Computed values

[HSE03] CdMg2ZnS4 (P3m1, no. 156): calculated band gap = 2.80 eV
[DFT-HSE06] Cr3Te2Se2 (C2/m, no. 12), spin-unpolarized: calculated band gap = 0.00 eV